Computed values

## vanadium aluminum carbide (V₂AlC) (space group P6₃/mmc, hexagonal), tantalum interstitial migration
r²SCAN results
local magnetic moment on Ta in the most stable configuration: 0 μ_B
ΔV_rel (ground state): 20.5 Å^3
minimum Ta-C distance in the ground state: 2.11 Å
minimum Ta-Al distance in the ground state: 2.74 Å